Calculations on Zr substituting for Ti in calcite-type TiBO3 (R-3c) (1 in 8) with DFT (PBEsol) yield a ΔE_sub of -0.27 eV. Calculations on Mg replacing In in tetragonal In₂SbBi (P4̄m2, No. 115) (1 in 16) with r2SCAN meta-GGA (remark: doubtful) yield a ΔE_sub of -0.06 eV.